Simulation summary

We ran rev-vdW-DF2 on solid Au(C12H27P)(C6H9) (C12H27P has SMILES CC(C)(C)P(C(C)(C)C)C(C)(C)C, C6H9 has SMILES [C-]#CC(C)(C)C) (molecular crystal, s.g. Pna2₁, 4 formula units per unit cell) (remark: this method missed its lab check on differences between like compounds; this functional's sublimation energies depend on the pseudopotentials) and found that its energy of sublimation in the static-lattice approximation is 144.8 kJ/mol, its ΔH_sub(298 K) is 141.4 kJ/mol, its intermolecular cohesive energy (molecules fixed in their crystal conformation) is 150.2 kJ/mol and its ΔE_intra (crystal conformation → relaxed gas-phase conformation) is -5.5 kJ/mol.
We ran optB86b-vdW on a bilayer of MoSiGeN4 (N-Si-N-Mo-N-Ge-N from the bottom) midway between AbBcBbA BcCaCcB and AbBcBbA CaAbAaC stacking (registry given bottom first, anions in caps) (remark: not checked against measurements) and found that its stacking energy relative to AbBcBbA BcCaCcB is 10.32 meV per unit cell, its d_int (distance between the layers' facing atomic planes) is 3.016 Å and its change in electrostatic potential from the bottom vacuum to the top vacuum is -1059.9 mV.
We ran RPBE on ZrN (space group Fm-3m) (in biaxial tension in (111), equal strains in the plane, free along its normal) (remark: not checked against measurements; in r2SCAN an instability sets in before the peak) and found that its ideal biaxial tensile strength σ_id (first peak in true stress) is 42.2 GPa and its biaxial engineering strain at peak stress is 18 %.
We ran r²SCAN+rVV10 on rescaled rev-vdW-DF2 geometries on the Rh_Nb defect 3.3 Å beneath the Si-terminated (10-12) surface of NbSi₂ (remark: the same calculation in rev-vdW-DF2 missed its lab check on pure metals) and found that its Rh-for-Nb substitution energy vs. solid rhodium and niobium is 0.61 eV and its E_segr from a like site at 4.1 Å depth to this site (negative if exothermic) is -0.38 eV.
When a freestanding 0.62-nm-thick (010)-oriented thin film of TiSi₂ (space group #70) (a the smallest lattice constant and c the largest, thickness 9 atomic layers, Si outermost on each face with the cut 0.72 Å above the next Ti layer, ordered one-sided adsorption of 4.9 H atoms per square nanometer on top, conduction parallel to [100] at 300 K) is calculated with RPBE on rescaled r²SCAN geometries (remark: not checked against measurements), the width-normalized ballistic conductance at ΔE_F = -0.2 eV is 2.88 G₀/nm, the width-normalized ballistic conductance at ΔE_F = -0.1 eV is 2.45 G₀/nm, the width-normalized ballistic conductance at ΔE_F = +0.1 eV is 2.98 G₀/nm and the width-normalized ballistic conductance at ΔE_F = +0.2 eV is 4.73 G₀/nm.
We ran PBEsol ΔSCF on HSE06 geometries on a Si atom (bonded to 4 O at 1.61 to 1.63 Å; 5.2 Å from the defect's centre; 1.4 Å into the amorphous SiO2 from the interface) at interstitial H (charge 0; spin moment 1 μB; 0.9 Å into the amorphous SiO2 from the interface) in a stack of SiO₂/Si₀.₇₅Ge₀.₂₅(001) stack with the Si₀.₇₅Ge₀.₂₅ coherently strained to silicon (remark: atoms' shifts narrowly missed their lab check; one small model of the interface; the alloy is an ordered stand-in; the mean of any spin-split line; the frozen core made Si's shifts 12% too large in test molecules; includes this model's interface dipole) and found that its Si 2p core-level shift (CLS) from the mean binding energy inside the Si₀.₇₅Ge₀.₂₅ in the absence of the defect is 3.40 eV.
When gaseous RuF2 (name: ruthenium difluoride) is calculated with binary-encounter-Bethe (BEB) theory on G0W0 levels//ωB97X-D3(BJ) (remark: not checked against measurements), the maximum total electron-impact ionization cross section is 7.77 Å² and the electron kinetic energy at the ionisation cross-section peak (E_peak) is 100 eV.
We ran HISS on extra O atom at an interstitial site near the amorphous HfO₂/amorphous InGaZnO₄ interface (0.0 Å deep into amorphous HfO₂ (interface 1), Q = +2 bonded to 2 O, Q = -2 bonded to 1 Ga + 1 Hf + 1 Zn) (remark: one site in one model; shallow levels aren't counted; includes a wider rearrangement of the stack; the defect moves or rebonds away from this site; its depth differs with its charge) and found that its lowest-formation-energy charge state with the Fermi level at the valence band edge of amorphous InGaZnO₄ is 2 e and its equilibrium charge state at E_F = E_C in a-InGaZnO₄ is -2 e.